DFT results

1. LiSr2O6I (R-3): PBEsol lowest zone-center optical phonon frequency (negative if imaginary) 33.78 cm^-1, average high-frequency dielectric constant 3.674, polarization-averaged long-wavelength refractive index 1.917, optical anisotropy Δn (ne − no) -0.004
2. NbV₂Mo (F-43m, no. 216): PET-OMAD-S (machine-learned potential) ΔHf -0.03 eV per atom
3. Ca₂Al₃InO₈ (Pm, no. 6): PBEsol average high-frequency dielectric constant 3.558, polarization-averaged long-wavelength refractive index 1.886
4. B₅N₄Sb (I-4, no. 82): PET-OMAD-S (machine-learned potential) G_VRH 215.9 GPa, Young's modulus E in the Hill approximation 487.0 GPa, elastic modulus C11 465.0 GPa, elastic modulus C12 60.88 GPa, elastic modulus C13 104.9 GPa, elastic modulus C33 494.8 GPa